Computed values

V2MoAu (P4/mmm)
functional: AM05
volume: 14 Å³/atom

MgZrNi2 (P4/mmm)
functional: SevenNet-l3i5 (machine-learned potential)
remark: without LO-TO splitting
highest zone-center phonon frequency: 272 cm-1

CaYGaSi (Amm2)
functional: hybrid DFT (HSE06)
density of states within about 0.2 eV of the Fermi level: 0.448 states/eV per atom

pyrite-type GeN2, under biaxial strain of +0.5% in the (001) plane
functional: DFT-PBEsol
energy relative to the unstrained cell: 0.769 meV/atom
mean in-plane stress, positive in tension: 2.843 GPa